DFT (PBEsol) gives the band of the bend of CH bonded to two C and Ir (mixed with the C-C stretch of CH bonded to two C and Ir; scissor of CH2 bonded to two C; the highest in wavenumber of 8 such; one mode per cell) at the reacting site after the step O-H* + Ir(EtCp)(cod) → O-Ir(cod)* + EtCpH (cod = 1,5-cyclooctadiene) on low-cristobalite SiO$_{2}$(101) (single-silanol coverage: 4.9 nm⁻²) (1.6 nm² cell) (remark: not checked against measurements; another conformer than in r2SCAN+rVV10; the product may have lower forms; rough, from few k-points) an I$_{IR}$ per cell (in-plane, x + y) of 2.6 km/mol.